DFT results

crystal, symmetry, case, functional, displacement of F off the lattice site (the higher of its 2 distinct values) [Å]
Ru (ruthenium), P6₃/mmc, "defect pair formed by two off-centre F-on-Ru substitutionals, supercell of 96 sites, the two F 3.73 Å apart on sites 3.79 Å apart, no host atom adjacent to both, 3 Ru around each", r2SCAN, 0.74